Computed values

1. OH-terminated amorphous InGaZnO4 (6.9 OH nm⁻²), surface Ga atom (bonded to 4 O, and to O of the adsorbate; 2.3 Å below the adsorbate-free surface's top heavy atom) beside intact adsorbed iPrOH, coverage 0.86 per nm²: PBEsol ΔSCF on r2SCAN+rVV10 geometries (remark: its lab check passed, but had no case like this; one small patch, and a learned potential made the glass; the surface is metastable, as it has a lower form; its calibration, in a metal, may not carry over) core-level Ga 2p3/2 binding energy (from the vacuum level of the adsorbate-free surface, calibrated to one measured line) 1122.02 eV
2. SiO2 with an amorphous structure, one NH3 molecule, at one cell's bottleneck, in a ring of 12 Si and 12 O atoms, centred 2.2 Å from the nearest atom of the undisturbed glass, closest contact H to O 2.10 Å: PBE0-D3(BJ) on r2SCAN+rVV10 geometries (remark: not checked against measurements; a learned potential made the glass; a lower path may be missing) barrier to permeation (highest point of the easiest path through the glass, relative to the free gas) 0.49 eV, barrier to diffusion (highest point of the easiest path through the glass, relative to the lowest site) 1.20 eV